## triclinic SrAg2BiF8 (space group P-1), neutral V_F (next to 1 Ag), 36-atom supercell
HISS results
D(E) averaged from about 0.4 eV below to about 0.4 eV above E_F: 0.368 states/eV per atom

## tetragonal HfZr2C3 (space group I4/mmm), O_C (next to 4 Hf and 2 Zr), 1 out of 15
r2SCAN meta-GGA results
D(E) averaged from about 0.4 eV below to about 0.4 eV above E_F: 0.150 states/eV per atom

## tetragonal SrMg4Pd2 (space group P42/mnm)
DFT (PBEsol) results
D(E) averaged from about 0.4 eV below to about 0.4 eV above E_F: 0.425 states/eV per atom

## trigonal Nb10Ga6C (space group P-31m), Ti_Nb (site 1 of 3), 1 out of 30
DFT (PBEsol) results
D(E) averaged from about 0.4 eV below to about 0.4 eV above E_F: 0.588 states/eV per atom